Simulation summary

DFT-PBEsol predicts that the band of the antisymmetric Mo-Cl stretch of Cl bonded to Mo (one mode per cell) at the reacting site after the step O-MoCl4* + AlEt3 → O-MoEtCl3* + AlEt2Cl (earlier: MoCl5 binds at O-H and loses Cl as HCl) on SiO2(101) (α-cristobalite, 4.9 single silanols/nm²) (cell area 1.6 nm²) (remark: another conformer than in r2SCAN+rVV10; the product may have lower forms) has a mean length of the stretching bonds of 2.278 Å.